Calculated properties

We ran r2SCAN on orthorhombic Ho3Ni2Sn3 (space group Cmcm, no. 63) and found that its G is 53 GPa and its modulus of elasticity is 133 GPa.